Tc(10-10)/TiTc(100)
functional: r2SCAN+rVV10
W_sep: 5.45 J m⁻²
d_min (film–substrate): 2.36 Å
ΔΦ (Tc relative to TiTc): 0.40 eV